According to r2SCAN with half a core hole, an O atom (neighbours Ga at 1.94 Å (which has 5 O), Ga at 2.03 Å (6 O), In at 2.16 Å (5 O), In at 2.36 Å (6 O)) in amorphous In-Ga-O with In:Ga = 1:2 (melt-quench model no. 7, without defects, 1 eV smearing, energy calibration from the experimental ZnO peak position) (remark: such values missed their lab check; a learned potential made the glass) has an O K-edge absorption threshold (taken at a cross-section of 0.25 Mb) of 531.84 eV, an O K-edge XAS intensity-weighted average energy (IWAE, 528–548 eV) of 538.78 eV, an O K-edge XANES peak energy (peak 1 of 4) of 535.2 eV, an E_peak (O K-edge XAS, 2nd of 4 peaks) of 538.4 eV, a photon energy at the 3rd of 4 O K-edge absorption maxima of 541.0 eV and an O K-edge XAS peak position (4th of 4 peaks) of 546.5 eV.